Calculated properties

CaMgSn2S4 (R-3m) was studied in r2SCAN+rVV10, where its ρ equals 3.97 g/cm³, its decomposition energy (negative if stable) equals 116 meV per atom and its crystal binding energy relative to isolated atoms equals 4.10 eV atom⁻¹. LaYO2(O2) (Cm) was studied in r²SCAN, where its ρ equals 5.71 g/cm³, its decomposition energy (negative if stable) equals 28 meV per atom and its crystal binding energy relative to isolated atoms equals 6.39 eV atom⁻¹. Within r²SCAN, tetragonal AgZn2AlSe4 (silver zinc aluminum selenide) (No. 111) is found to have a ρ of 5.10 g/cm³ and a crystal binding energy relative to isolated atoms of 3.20 eV atom⁻¹. Experiment gives Ni3Si2 (orthorhombic, Cmc21) a density of 6.75 g/cm³. Ni3Si2 (P21/m) was studied in r²SCAN, where its ρ equals 6.88 g/cm³, its decomposition energy (negative if stable) equals 27 meV per atom, its crystal binding energy relative to isolated atoms equals 5.12 eV atom⁻¹ and its electronic DOS g(EF) equals 0.40 per eV per atom. tetragonal Ge3Si (No. 115) was studied in r²SCAN, where its ρ equals 4.63 g/cm³, its decomposition energy (negative if stable) equals 8 meV per atom and its crystal binding energy relative to isolated atoms equals 4.07 eV atom⁻¹. As measured, Ag2GeS3 (Cmc21) has a density of 4.82 g/cm³ (orthorhombic, experimental). Within r²SCAN, orthorhombic Ag2GeS3 (No. 36) is found to have a ρ of 4.76 g/cm³, a decomposition energy (negative if stable) of 5 meV per atom and a crystal binding energy relative to isolated atoms of 3.38 eV atom⁻¹. Within r²SCAN, orthorhombic Mg5ZnSb4 (magnesium zinc antimonide) (No. 24) is found to have a ρ of 3.92 g/cm³, a decomposition energy (negative if stable) of 19 meV per atom and a crystal binding energy relative to isolated atoms of 2.43 eV atom⁻¹. tetragonal MgCd2Sb2 (magnesium cadmium antimonide) (No. 142) was studied in r2SCAN+rVV10, where its ρ equals 5.50 g/cm³, its decomposition energy (negative if stable) equals 15 meV per atom and its crystal binding energy relative to isolated atoms equals 2.21 eV atom⁻¹.